First-principles data

[r2SCAN] α-quartz GeO₂, Hᵢ-N_O pair, charge +1, C1 symmetry, local vibrational mode: the 2nd highest of 3, a bend or wag of H across its bond to N: isotopic shift in harmonic frequency on replacing the defect's ¹⁴N with ¹⁵N = -5.0 cm^-1
[r2SCAN] C-type Y₂O₃, Oᵢ-Al_Y pair, charge -2, C1 symmetry, local vibrational mode: the 2nd highest of 5, mainly a stretch of O-Al (remark: its lab check passed, but had no case like this): harmonic isotopic shift on replacing ¹⁶O with ¹⁸O at a site 1.79 Å from the defect's Al = -23.6 cm^-1
[r2SCAN] zincblende SiGe in F4̄3m, No. 216, Sb_Si-B_Si pair, an ordered alloy, charge 0, Cs symmetry, local vibrational mode: the 3rd highest of 3: harmonic vibrational frequency shift on substituting ¹⁰B for the defect's ¹¹B = 24.4 cm^-1
[r2SCAN] 2H-AlN, Hᵢ-V_Al pair, charge -1, C1 but nearly Cs symmetry, local vibrational mode: the 3rd highest of 3, a bend or wag of H across its bond to N: ν_harm(¹⁵N) − ν_harm(¹⁴N) for substitution of one N at a distance of 1.03 Å from the defect H = -4.2 cm^-1
[r2SCAN] diamond-cubic Ge, C_Ge-Al_Ge pair, at the measured lattice, charge -1, C3v symmetry, local vibrational mode: the 2nd highest of 4, 2-fold degenerate: harmonic isotope shift ν(¹³C) − ν(¹²C) for substitution of the defect C atom = -18.6 cm^-1
[r2SCAN] zincblende ZnSe, Hᵢ-Hᵢ pair, charge 0, D2d symmetry, local vibrational mode: the highest of 3, mainly a stretch of H-H: harmonic isotopic wavenumber shift for H → D substitution at both H sites of the defect = -1241.9 cm^-1, harmonic H/D frequency ratio with both H atoms of the defect replaced by D = 1.414
[r2SCAN] wurtzite GaN in P6₃mc, No. 186, Liᵢ-B_Ga pair, charge +1, Cs symmetry, local vibrational mode: the 7th highest of 9, in a phonon gap (remark: its lab check passed, but had no case like this): harmonic frequency shift on replacing the defect's ⁷Li with ⁶Li = 0.9 cm^-1, harmonic vibrational frequency shift on substituting ¹⁰B for the defect's ¹¹B = 5.6 cm^-1
[r2SCAN] cubic GaP, Hᵢ-V_Ga pair, charge -2, C3v symmetry, local vibrational mode: the 2nd highest of 3, a bend or wag of H across its bond to P, 2-fold degenerate: H→D isotope shift of the defect's harmonic vibrational frequency = -144.5 cm^-1, harmonic H/D frequency ratio with the defect's H replaced by D = 1.318
[r2SCAN] zincblende GaAs, V_Ga-O_As pair, charge -2, C3v symmetry, local vibrational mode: the only one, 2-fold degenerate (remark: the cell may be too small): Δω_harm (¹⁶O → ¹⁸O at the defect O) = -21.1 cm^-1
[r2SCAN] zincblende InP, Si_In-Mg_In pair, charge 0, Cs symmetry, local vibrational mode: the 5th highest of 12 found about its light atoms (remark: further local modes may be missing; may lie within the host's longitudinal optical band): harmonic wavenumber shift Δν̃ of the ²⁶Mg-labelled defect relative to the ²⁴Mg defect = -4.3 cm^-1
[r2SCAN] 2H-MoS₂ in P6₃/mmc, No. 194, Hᵢ-Re_Mo pair, 2H polytype, at the measured lattice, charge 0, Cs symmetry, local vibrational mode: the 2nd highest of 3, a bend or wag of H across its bond to S: H→D isotope shift of the defect's harmonic vibrational frequency = -238.1 cm^-1, harmonic H/D frequency ratio with the defect's H replaced by D = 1.398
[r2SCAN] 4H-SiC, Oᵢ-Sc_Si pair, 4H polytype, charge -1, Cs symmetry, local vibrational mode: the 3rd highest of 3, in a phonon gap (remark: its lab check passed, but had no case like this): Δω_harm (¹⁶O → ¹⁸O at the defect O) = -4.8 cm^-1, ¹²C→¹³C isotope shift of the harmonic frequency for one C atom 1.41 Å from the defect's O = -6.8 cm^-1
[r2SCAN] hexagonal La2O3 in P-3m1, Si on La's site next to interstitial H, charge 0, Cs symmetry, local vibrational mode: the 4th highest of 7 (remark: its lab check passed, but had no case like this): Δω_harm (²⁸Si→³⁰Si at defect Si) = -13.9 cm^-1
[r2SCAN] zinc-blende AlAs in F-43m, C on As's site next to a vacancy of As, charge +2, Cs symmetry, local vibrational mode: the 6th highest of 8, in a phonon gap (remark: its lab check passed, but had no case like this; the structure may be metastable in r2SCAN): harmonic isotope shift ν(¹³C) − ν(¹²C) for substitution of the defect C atom = -1.2 cm^-1
[r2SCAN] HfO₂ in Pca2₁, No. 29, Si_Hf-C_O pair, charge +1, at a 4-fold site of O, C1 symmetry, local vibrational mode: the 4th highest of 4 (remark: its lab check passed, but had no case like this; may lie within the host's longitudinal optical band): harmonic isotope shift ν(¹³C) − ν(¹²C) for substitution of the defect C atom = -3.8 cm^-1, Δω_harm (²⁸Si→³⁰Si at defect Si) = -7.3 cm^-1
[r2SCAN] β-Ga₂O₃ in C2/m, No. 12, Si_Ga-Li_Ga pair, charge 0, at a 4-fold site of Ga, C1 symmetry, local vibrational mode: the highest of 3, mainly a stretch of O-Si (remark: its lab check passed, but had no case like this): Δω_harm (²⁸Si→³⁰Si at defect Si) = -12.3 cm^-1, harmonic isotopic shift on replacing ¹⁶O with ¹⁸O at a site 1.60 Å from the defect's Si = -31.9 cm^-1
[r2SCAN] MgO in Fm3̄m, No. 225, Hᵢ-Ga_Mg pair, charge 0, C3v symmetry, local vibrational mode: the highest of 2, mainly a stretch of Ga-H: H→D isotope shift of the defect's harmonic vibrational frequency = -666.7 cm^-1, harmonic H/D frequency ratio with the defect's H replaced by D = 1.402
[r2SCAN] cubic BAs in F4̄3m, No. 216, Hᵢ-C_As pair, charge -1, C3v symmetry, local vibrational mode: the 5th highest of 7 found about its light atoms, in a phonon gap (remark: its lab check passed, but had no case like this; further local modes may be missing): H→D isotope shift of the defect's harmonic vibrational frequency = -20.7 cm^-1, harmonic H/D frequency ratio with the defect's H replaced by D = 1.040, harmonic isotope shift ν(¹³C) − ν(¹²C) for substitution of the defect C atom = -1.7 cm^-1, isotopic shift of the harmonic frequency on replacing ¹¹B with ¹⁰B at one site 1.21 Å from the H atom of the defect = 17.6 cm^-1
[r2SCAN] ZnTe in F4̄3m, No. 216, Hᵢ-V_Zn pair, charge -1, C3v symmetry, local vibrational mode: the highest of 2, mainly a stretch of Te-H: H→D isotope shift of the defect's harmonic vibrational frequency = -583.6 cm^-1, harmonic H/D frequency ratio with the defect's H replaced by D = 1.408
[r2SCAN] α-SnO in P4/nmm, N on O's site next to interstitial H, charge 0, C1 but nearly Cs symmetry, local vibrational mode: the 4th highest of 4, mainly a stretch of Sn-N (remark: its lab check passed, but had no case like this; may lie within the host's longitudinal optical band): isotopic shift in harmonic frequency on replacing the defect's ¹⁴N with ¹⁵N = -4.9 cm^-1
[r2SCAN] beta-Si3N4 in P63/m, Ge on Si's site next to Si on N's site, charge +2, Cs symmetry, local vibrational mode: the 3rd highest of 3, mostly of atoms other than the defect's Si, in a phonon gap (remark: its lab check passed, but had no case like this; may lie within the host's longitudinal optical band): Δω_harm (²⁸Si→³⁰Si at defect Si) = -0.5 cm^-1